| compound | space group | method | remark | result | measured |
|---|---|---|---|---|---|
| tetragonal LiIn3 | #139 | r2SCAN | - | hyperbolic window width ΔE 0.00 eV; CIELAB lightness 94; minimum principal-axis plasma energy ħω_p,min 5.96 eV; localised surface plasmon Q factor (−ε1/ε2) for 250 nm light 2.83; visible light transmittance of a film 10 nm thick 15 %; reflectance difference between polarizations at 250 nm 0 points | - |
| monoclinic Na2Li(NO3)3 | #9 | r2SCAN | - | ΔHf -1.00 eV/atom | - |
| orthorhombic PbGeS2 | #26 | r2SCAN+rVV10 | - | calculated band gap 1.28 eV | - |
| cubic MnOs | #221 | r2SCAN | - | maximum local magnetic moment 3.26 μ_B; saturation magnetization 1.31 T; unsigned degree of spin polarisation at EF 81 %; E(lowest non-FM order) − E(FM) 72 meV per magnetic atom | - |
| monoclinic PbSnF4 (lead tetrafluorostannate) | #13 | HSE06 | - | calculated Eg^dir 4.47 eV; calculated band gap with SOC 4.17 eV | PbSnF4 (fluorite, Fm-3m): band gap = 3.5 eV (quenched to room temperature) |
| tetragonal K2CaSnTe4 | #121 | r2SCAN+rVV10 | - | atomic volume 35.2 Å^3/atom | - |
| tetragonal BaScO2F | #123 | HSE06 | - | calculated band gap 4.84 eV | - |
| NdTaO4 | P21/c | r2SCAN | without LO-TO splitting | maximum zone-center phonon frequency (no LO-TO splitting) 862 cm⁻¹ | - |
| hexagonal Al(IO3)3 (aluminium iodate) | #173 | at 0 K, r2SCAN | - | largest linear electro-optic coefficient at constant strain 9.84 pm/V; clamped n³r along the optimal direction 69.1 pm/V; largest clamped electro-optic figure of merit n³r/ε with ε along the field 9.73 pm/V | - |
| monoclinic VO2F (vanadium dioxide fluoride) | #9 | DD-r2SCANH | - | calculated band gap 3.58 eV | - |
| Heusler Cu2TiIn | - | r2SCAN | - | ρph(300 K) along the best-conducting direction (r2SCAN) 18.42 μΩ cm; r2SCAN electrical resistivity anisotropy ratio (max/min) 1; electron-phonon resistivity at 77 K in the Ziman approximation 3.15 μΩ cm; r2SCAN relative temperature coefficient of the electron-phonon resistivity, d(ln ρ)/dT, at 300 K 0.36 % per K; electron transport lifetime τtr at 300 K (Drude model, r2SCAN) 13.3 fs; plasma energy ħω_p (r2SCAN) 4.48 eV | - |
| tetragonal TlFeO2 | #122 | r2SCAN | - | electron DOS mass 2.92 m_e; m*e along the lightest axis 0.65 m_e; effective electron mass mn* in the direction of largest mass 3.16 m_e; energy separation to the next conduction band at the CBM 0.44 eV; hole density-of-states effective mass 5.72 m_e; mh* along the lightest direction 1.44 m_e | - |